Computed values

We ran PBEsol on HSE06 geometries on the H-Ta pair (H_i–Ta_Hf) in ordered Hf0.5Zr0.5O2 [Pc] (polar orthorhombic phase, Hf and Zr in alternate (001) planes, charge -1, spin 1/2, about C1 symmetry) and found that its N↑ − N↓ summed over all H atoms is 0.05 electrons, its N↑ − N↓ summed over all Hf atoms is 0.06 electrons, its N↑ − N↓ summed over all O atoms is 0.25 electrons, its N↑ − N↓ summed over all Ta atoms is 0.55 electrons and its N↑ − N↓ summed over all Zr atoms is 0.09 electrons.
We ran PBEsol on HSE06 geometries on the H-Mg pair (H_i–Mg_Zr) in monoclinic O2Zr [P21/c] (charge 0, spin 1/2, about C1 symmetry) (remark: this charge is never the stable one) and found that its N↑ − N↓ summed over all H atoms is 0.00 electrons, its N↑ − N↓ summed over all Mg atoms is 0.00 electrons, its N↑ − N↓ summed over all O atoms is 1.02 electrons and its N↑ − N↓ summed over all Zr atoms is -0.03 electrons.
When the H-Nb pair (H_i–Nb_Hf) in m-HfO2 (charge +1, spin 1/2, about C1 symmetry) is calculated with HSE06, the N↑ − N↓ summed over all H atoms is 0.02 electrons, the N↑ − N↓ summed over all Hf atoms is 0.03 electrons, the N↑ − N↓ summed over all Nb atoms is 0.77 electrons and the N↑ − N↓ summed over all O atoms is 0.19 electrons.